[r2SCAN+D3(BJ)-ATM] Ti3AuN in Pm-3m, +1% biaxial strain parallel to (001): density of states within about 0.2 eV of the Fermi energy = 0.648 states/eV per atom, spin polarisation near the Fermi level = 51.18 %, largest on-site spin moment = 0.293 μB, elastic strain energy = 1.100 meV per atom, average in-plane stress (tensile positive) = 2.476 GPa
[MS-B86bl] rock-salt InN in Fm-3m: theoretical E_gap = 0.00 eV [lab value: InN (phase not stated): band gap 0.7 eV (typical value)]
[HSE06] CuGaSTe in I2_12_12_1: theoretical E_gap = 1.39 eV
[PBEsol] Sc3In2Al2N7 in R-3m: Debye temperature Θ_D from the average sound velocity = 739.8 K